First-principles data

Compound, Case, Method, Remark, Result
hydroxylated m-ZrO₂(1̄11) with 4.5 × 10¹⁴ bridging OH/cm², "reaction [C4H9S]* + Ru(EtCp)2 → EtCp* + [C4H9S]Ru(EtCp)* (Ru(EtCp)2 = bis(ethylcyclopentadienyl)ruthenium) at a full inhibitor layer of butanethiol (bound by BuSH + OH* → C4H9S* + H2O; 3.0 per nm²), less one molecule per cell,, surface cell area 1.33 nm², p = 10 Pa", transition-state theory on optB88-vdW//r2SCAN+rVV10, "not checked against measurements; from a constrained structure, not a true saddle; the product can fall back, so it assumes a further step that takes 1 s; the separated products may be too high; with estimated vibrations", "log10 of the net rate per site in s⁻¹ at 150 °C, for this reaction in the absence of competing ones -20.2; log10 of the net rate per site in s⁻¹ at 250 °C, for this reaction in the absence of competing ones -18.6; log10 of the net rate per site in s⁻¹ at 350 °C, for this reaction in the absence of competing ones -18.0"
amorphous GaZnO_x (Ga/Zn = 1/5), "Zn atom (bonded to 5 O; 3.66 Å from the defect) at interstitial H (charge -1; as H on metal; nearest metals Zn at 1.6 Å, Zn at 1.7 Å, Zn at 2.2 Å, Zn at 2.8 Å and Zn at 3.2 Å)", r²SCAN, "not checked against measurements; a learned potential made the glass; usually not the lowest form at this charge; includes a lasting rearrangement of the glass; without the cell's charged background, about 0.2 eV higher per unit of positive charge; with the core hole its sign may differ", "initial-state Zn 1s core-level binding energy shift relative to the Zn average in the defect-free film -0.14 eV; ΔE_B(Zn 1s, initial state) with respect to the same site in the defect-free cell -0.01 eV"
the gas-phase dissociation ZnMe(hfac) → Zn(hfac) + CH3, hfac: hexafluoroacetylacetonato, ωB97M-V//ωB97X-D3(BJ), not checked against measurements, dissociation energy at 0 K 3.20 eV
"amorphous mixed oxide of indium, gallium and zinc in the atomic proportions 1:1:2", "O atom (bonded to 1 Ga and 2 Zn; 1.91 Å from the defect) at interstitial H (charge -1; as a hydroxyl; nearest metals Ga at 2.5 Å, In at 2.7 Å, Ga at 2.8 Å, In at 3.0 Å and Zn at 3.1 Å)", r²SCAN, "such values missed their lab check; a learned potential made the glass; the structure isn't a minimum in HSE06; metals trap two of the electrons, and in HSE06 such forms are almost never as stable as charge +1; includes a lasting rearrangement of the glass", ¹⁷O C_Q 2.91 MHz; electric-field-gradient (EFG) asymmetry η 0.59